When tungsten at the titanium position (W_Ti) in PdTaTiHf (P4mm, No. 99) (substitution level 1/8) is calculated with r2SCAN+D3(BJ)-ATM, the density of states within about 0.4 eV of the Fermi level is 0.847 states/eV per atom.
We ran DFT-PBEsol on cubic antiperovskite ZnNi3N and found that its density of states within about 0.4 eV of the Fermi level is 0.723 states/eV per atom.
When Fe2YbGe2 (I4/mmm, No. 139) is calculated with SOGGA (remark: 4f moments left out), the density of states within about 0.4 eV of the Fermi level is 0.805 states/eV per atom, the spin polarisation near the Fermi level is -48.65 % and the largest spin moment on one atom is 1.370 μB.
We ran DFT-PBEsol on a neutral platinum monovacancy (V_Pt) (site 2 of 3) in Pt5Rh6Ta (Cmmm, No. 65) (supercell size: 36 atoms) and found that its density of states within about 0.4 eV of the Fermi level is 1.152 states/eV per atom.